formula, space group, method, μn at 600 K from AMSET [cm²/Vs], "(S²σ)_max (n-type, T = 600 K, AMSET) [μW/(cm K²)]", "n-type Seebeck coefficient S (10¹⁹ cm⁻³, 600 K, AMSET) [μV/K]", "ZT at optimal n-type doping (T = 600 K, assumed κL)", second-best-axis μn at 600 K computed with AMSET [cm²/Vs], electron POP scattering rate at 600 K (undoped crystal) [per ps]
tetragonal CaAg2GeS4, P-42m, "AMSET without the carriers' screening of phonons (r2SCAN's bands fitted to HSE06's, with spin-orbit coupling)", 34, 6.7, -303, 0.32, 33, 122.0
tetragonal KInTe2, I4/mcm, "AMSET without the carriers' screening of phonons (r2SCAN's bands fitted to HSE06's, with spin-orbit coupling)", 39, 8.4, -273, 0.32, 34, 138.9
orthorhombic AuSbSe, Pca21, "AMSET without the carriers' screening of phonons (r2SCAN's bands fitted to HSE06's, with spin-orbit coupling)", 261, 36.0, -295, 1.25, 214, 20.5
cubic thallium tantalum selenide (Tl3TaSe4), I-43m, "AMSET without the carriers' screening of phonons (r2SCAN's bands fitted to HSE06's, with spin-orbit coupling)", 4, 9.3, -439, 0.32, 4, 314.5
chalcopyrite zinc silicon arsenide, -, "AMSET without the carriers' screening of phonons (r2SCAN's bands fitted to HSE06's, with spin-orbit coupling)", 205, 67.4, -386, 1.70, 210, 21.7
half-Heusler LiGaSi, -, "AMSET without the carriers' screening of phonons (r2SCAN's bands fitted to HSE06's, with spin-orbit coupling)", 269, 64.7, -351, 1.81, 269, 13.7
tetragonal Ag2MgGeS4, P-42m, "AMSET without the carriers' screening of phonons (r2SCAN's bands fitted to HSE06's, with spin-orbit coupling)", 49, 5.7, -249, 0.24, 46, 98.2
rhombohedral ZnAlAsSe, R3m, "AMSET without the carriers' screening of phonons (r2SCAN's bands fitted to HSE06's, with spin-orbit coupling)", 214, 6.1, -161, 0.29, 209, 50.2